Simulation summary

Crystal  Symmetry  System  Method  Remark  Result
amorphous Ga-Zn-O with Ga:Zn = 5:1  -  O atom (bonded to 2 Ga and 1 Zn at 1.79 to 1.97 Å), pristine structure from quench run 8  HSE06 on r2SCAN geometries  such values missed their lab check; a learned potential made the glass  C_Q (e²qQ/h) of ¹⁷O 5.82 MHz
product complex for the gas-phase ligand-exchange reaction Ni(CH2CHCH2)2 + GeH4 → NiH(CH2CHCH2) + GeH3CH2CHCH2  -  singlet state  PW6B95-D3(BJ)//ωB97X-D3(BJ)  not checked against measurements  H_rel (298 K, separated reactants as zero) 16.5 kJ mol⁻¹
rutile GeO2  P42/mnm  Co on Ge's site, charge -2, spin 3/2, about D2h symmetry, nucleus: Ge with 6 O at 1.81 to 1.93 Å, 3.43 Å from the atom with the most spin, mean of 4 alike  PBEsol on HSE06 geometries  the isotropic part lacks core polarization  isotropic ⁷³Ge hyperfine constant -2.75 MHz; b(⁷³Ge) (hyperfine tensor with A∥ = a + 2b) -0.08 MHz
zinc-blende GaAs  F-43m  O on As's site next to Se on As's site, charge +1, spin 1/2, about Cs symmetry, nucleus: As with 4 Ga at 2.43 to 2.46 Å, 6.32 Å from the atom with the most spin  r2SCAN on HSE06 geometries  this charge is never the stable one; the isotropic part lacks core polarization; in a test radical the isotropic part was over 25% off the all-electron value  A_iso(⁷⁵As) 18.3 MHz; ⁷⁵As anisotropic HFCC (A∥ − A_iso)/2 5.04 MHz
monoclinic P21/c Hf0.75Zr0.25O2 with uncompensated V_O on 6.25% of the O sites  -  zero stress, one Hf24Zr8O60 special quasirandom structure (SQS)  HSE06 on r2SCAN+rVV10 geometries  not checked against measurements  top of the occupied states relative to that of the polar Pca2_1 phase, anion-aligned -0.16 eV; conduction-band offset relative to the polar Pca21 phase (anion-aligned) -0.17 eV
surface Co(CH2CHCH2)(CO)3 splitting into Co(CH2CHCH2)(CO)2 and CO, all adsorbed, on Co/Si-terminated CoSi(100) precovered with 2.6 CH2CHCH2 per nm²  -  surface cell area 1.56 nm²  rev-vdW-DF2  this method missed its lab check on clean surfaces' barriers; the barrier may be too high, as the path starts above the reactants' lowest state; the clean surface's value is doubtful  change in apparent activation energy relative to the clean surface, both measured from the gas phase 1.00 eV
SiI3N(CH3)2(ads) → N(CH3)2(ads) + SiI3(ads) on hexagonal MoSi2(10-11) (Si termination)  -  -  harmonic transition-state theory on RPBE//rev-vdW-DF2  the reactant is unbound in this method, so this means little  log10 of the forward rate coefficient in s⁻¹ at 200 °C -4.1; log10 of the forward rate coefficient in s⁻¹ at 300 °C -1.3; log10 of the forward rate coefficient in s⁻¹ at 400 °C 0.8
non-crystalline SiO2 carrying 4.1 OH per nm² of surface  -  C atom (in a molecule with no bond to the surface; bonded to H, 2 C and Ru; one of 5 alike) of intact adsorbed RuCpEt(CO)2, at a coverage of 0.69/nm²  PBEsol ΔSCF on r2SCAN+rVV10 geometries  not checked against measurements; one small patch, and a learned potential made the glass; the surface is metastable, as it has a lower form  core-level C 1s binding-energy shift (relative to C bonded to H, 2 C and Ru in gaseous RuCpEt(CO)2) -0.57 eV
a-Al2O3/a-In3GaZn2O8 stack  -  O atom (bonded to 2 Zn at 1.92 to 2.20 Å and 2 In at 2.19 Å; 2.5 Å from the defect's centre; 3.2 Å into the amorphous In3GaZn2O8 from the interface) at an O vacancy (charge +2; 5.2 Å into the amorphous In3GaZn2O8 from the interface) in a stack  r2SCAN ΔSCF on HSE06 geometries  atoms' shifts narrowly missed their lab check; one small model of the interface; includes a wider rearrangement of the stack  O 1s CLS vs. the same atom with the defect absent 0.71 eV
amorphous In-Ga-O with In:Ga = 1:2  -  Ga atom (bonded to 4 O; 3.69 Å from the defect) at an O vacancy holding one H (charge +1; as H on metal; the missing O was bonded to 1 In and 2 Ga; nearest metals Ga at 1.9 Å, In at 2.2 Å, Ga at 2.3 Å, Ga at 3.1 Å and Ga at 3.7 Å)  HSE06 on r2SCAN geometries  such values missed their lab check; a learned potential made the glass  NQCC C_Q for Ga-71 18.4 MHz
hexagonal La2O3  P-3m1  substitutional Sr impurity at the La site, M_tot = 1 μ_B at q = 0, M_tot = 0 μ_B at q = -1  HSE06 hybrid DFT  the same atoms are lower as another defect  ΔQ (0/-1) 3.66 amu^½ Å; ΔR_max between charge states 0 and -1 0.14 Å
PbZrO3  Pbam  substitutional Mn impurity at the Zr site  HSE06 hybrid DFT  the carriers may be the host's own; a charge may not be stable; a further charge may be stable; this method missed its lab check  q_max (stable charge states) 3 e
monoclinic HfO2  -  complex formed by Li in an interstitial position and a substitutional N impurity at the O site, charge -1, spin 1/2, on the O site with 4 Hf at a mean 2.20 Å, about C1 symmetry, nucleus: Hf with 6 O at 2.07 to 2.30 Å, 1 N at 2.16 Å and 1 Li at 2.68 Å, 3.34 Å from the atom with the most spin  r2SCAN on HSE06 geometries  this charge is never the stable one  Voronoi spin population of the atom 0.112 electrons
reaction Ru(dmpd)2* → Ru(CH3C(CH2)CC(CH2)CH3)(dmpd)* + H* on Ru(10-11)  -  dmpd: 2,4-dimethylpentadienyl  r2SCAN+rVV10//rev-vdW-DF2  the same calculation in rev-vdW-DF2 missed its lab check; the barrier may be far too high, as the path may not begin at the reactant's lowest pose  intrinsic activation energy of the surface step, from the adsorbed reactant 0.74 eV; ETS relative to the gas-phase reactant -1.59 eV
wurtzite ZnO  -  complex formed by a substitutional Li impurity at the Zn site and a substitutional Cu impurity at the Zn site, charge 0, spin 1, about Cs symmetry, nucleus: Zn with 4 O at 1.95 to 2.04 Å, 3.23 Å from the atom with the most spin, mean of 2 alike  DD-PBE0 on HSE06 geometries  the isotropic part lacks core polarization  isotropic hyperfine coupling constant of ⁶⁷Zn -3.45 MHz; b(⁶⁷Zn) (hyperfine convention A∥ = a + 2b) -0.50 MHz
Al3Sc  Pm-3m  substitutional K impurity at the Al site  RPBE on r2SCAN geometries  not checked against measurements  dissolution energy of K with elemental bulk K and Al as reference states 4.22 eV
protolytic elimination of CH4 from GaH(CH3)2 + H2 to form GaH2(CH3) in the gas phase  -  -  ωB97M-V//ωB97X-D3(BJ)  this method missed its lab check on activation energies  ΔH‡(298 K) relative to separated reactants on the singlet surface 134.8 kJ mol⁻¹
H/Si(100)-(2×1) with one H at each end of every dimer  -  reaction Si-H* + Zr(MeCp)2Me(OMe) → Si-Zr(MeCp)2(OMe)* + CH4 (ligand exchange on a hydrogen-ended surface), 1.18 nm² supercell  transition-state theory on HSE06-D3(BJ)//r2SCAN+rVV10  not checked against measurements; crowded by its periodic images  log10(k/s⁻¹) from the adsorbed state at 100 °C -3.6; log10(k/s⁻¹) from the adsorbed state at 200 °C -0.2; log10(k/s⁻¹) from the adsorbed state at 300 °C 2.1; log10(k/s⁻¹) from the adsorbed state at 400 °C 3.7
a-InGaZnO (In:Ga:Zn = 3:2:1)  -  O atom (bonded to 2 In and 2 Ga; 3.31 Å from the defect) at an O vacancy with one H 6.8 Å away (charge +1; as H on metal; the missing O was bonded to 2 In, 1 Ga and 1 Zn; the metals nearest to the vacant site are Zn at 1.9 Å, In at 1.9 Å, Ga at 2.3 Å, In at 2.5 Å and In at 3.4 Å)  LAK on r2SCAN geometries  such values missed their lab check; a learned potential made the glass; includes a lasting rearrangement of the glass  C_Q (e²qQ/h) of ¹⁷O 2.79 MHz
2H-AlN  -  complex formed by a substitutional Ge impurity at the Al site and a substitutional Ca impurity at the Al site, charge -1, spin 1/2, about C1 symmetry, nucleus: Al with 4 N at 1.88 to 1.90 Å, 5.15 Å from the atom with the most spin  DD-PBE0 on HSE06 geometries  this charge is never the stable one  ²⁷Al nuclear quadrupole coupling constant (NQCC) 1.89 MHz; Voronoi spin population of the atom 0.004 electrons
gas-phase ligand-exchange reaction Zr(CH3)Cl3 + Al(CH3)3 → Zr(CH3)2Cl2 + Al(CH3)2Cl  -  -  collision-limit rate theory on ωB97M-V//ωB97X-D3(BJ)  not checked against measurements; no saddle was found, and the real rate may be far lower  upper bound on log10 k_HPL at 100 °C (k in cm³/molecule/s) -12.0; upper bound on log10 k_HPL at 200 °C (k in cm³/molecule/s) -11.2; upper bound on log10 k_HPL at 300 °C (k in cm³/molecule/s) -10.7; upper bound on log10 k_HPL at 400 °C (k in cm³/molecule/s) -10.4
amorphous In-Ga-O with In:Ga = 1:1  -  In atom (bonded to 5 O; 3.91 Å from the defect) at interstitial H (charge +1; as a hydroxyl; nearest metals Ga at 2.3 Å, Ga at 2.4 Å, Ga at 2.7 Å, Ga at 2.8 Å and In at 2.9 Å)  r2SCAN meta-GGA  such values missed their lab check, which had only other elements; a learned potential made the glass  nuclear quadrupole interaction constant C_Q(¹¹⁵In) 131 MHz; EFG asymmetry parameter η 0.61
NbAl3  I4/mmm  vacancy-mediated Ir diffusion, on the Al sublattice, in a pair with one Al vacancy  RPBE on r2SCAN geometries  the same calculation in r2SCAN missed its lab check  extrinsic diffusion activation energy (fixed vacancy concentration) 1.94 eV
an O vacancy with added 2 H near the interface of Hf0.5Zr0.5O2/SiO2 on Si(001)  -  0.1 Å into the amorphous SiO2 from interface 2, the first interface of SiO2 with Hf0.5Zr0.5O2  HISS  one site in one model; not checked against measurements  passivation energy E_pass vs. molecular H2 (EF = Ev + Eg/2 of Si, exothermic if negative) -0.73 eV